Calculated properties

Sc8P3NS4 (R-3m)
functional: DFT-r2SCAN
interband ε2 (3 eV): 6.7
interband ε2 (5 eV): 7.8

Al2ZrSi (I4/mmm)
functional: DFT-r2SCAN
interband ε2 (3 eV): 28
interband ε2 (5 eV): 12

Ni4CoTi5 (P4/mmm)
functional: DFT-r2SCAN
interband ε2 (0.5 eV): 68
interband ε2 (0.75 eV): 43
interband ε2 (1 eV): 29
interband ε2 (1.25 eV): 20
interband ε2 (1.5 eV): 14
interband ε2 (2 eV): 11

TaAuAl (I4mm)
functional: DFT-r2SCAN
interband ε2 (0.5 eV): 25
interband ε2 (0.75 eV): 34
interband ε2 (1 eV): 29
interband ε2 (1.25 eV): 28
interband ε2 (1.5 eV): 31
interband ε2 (2 eV): 25

Zn2Ca2GeSi (P-6m2)
functional: DFT-r2SCAN
interband ε2 (3 eV): 10
interband ε2 (5 eV): 7.8

Ga2Sc2Y (P4/mbm)
functional: DFT-r2SCAN
interband ε2 (3 eV): 12
interband ε2 (5 eV): 6.9

PdRh4Ru2 (R-3m)
functional: DFT-r2SCAN
interband ε2 (0.5 eV): 181
interband ε2 (0.75 eV): 138
interband ε2 (1 eV): 110
interband ε2 (1.25 eV): 70
interband ε2 (1.5 eV): 46
interband ε2 (2 eV): 33

InCaK2Sb2 (Ibam)
functional: r²SCAN+rVV10
interband ε2 (0.5 eV): 1.9
interband ε2 (0.75 eV): 0.89
interband ε2 (1 eV): 3.7
interband ε2 (1.25 eV): 7.7
interband ε2 (1.5 eV): 5.9
interband ε2 (2 eV): 8.3

ZnPdEr (P-62m)
functional: DFT-r2SCAN
interband ε2 (0.5 eV): 119
interband ε2 (0.75 eV): 75
interband ε2 (1 eV): 35
interband ε2 (1.25 eV): 27
interband ε2 (1.5 eV): 18
interband ε2 (2 eV): 11

Al8LaCa3 (R3m)
functional: DFT-r2SCAN
interband ε2 (3 eV): 13
interband ε2 (5 eV): 5.4

Ti4AgS8 (F-43m)
functional: DFT-r2SCAN
interband ε2 (3 eV): 5.8
interband ε2 (5 eV): 9.1

Ga6Ag5Mg (C2/m)
functional: DFT-r2SCAN
interband ε2 (0.5 eV): 125
interband ε2 (0.75 eV): 59
interband ε2 (1 eV): 44
interband ε2 (1.25 eV): 32
interband ε2 (1.5 eV): 22
interband ε2 (2 eV): 17